Simulation summary

| formula | symmetry | system | theory | result |
|---|---|---|---|---|
| AlB2-type YB2(10-11) slab | P6/mmm | d_slab = 15.9 Å | HSE12 | electronic density of states near the Fermi level (within about 0.2 eV) 0.197 states/eV per atom |
| Ag2Au6Mn(001) slab | C2/m | d_slab = 16.4 Å | LDA | magnetization M 0.48 μB/atom |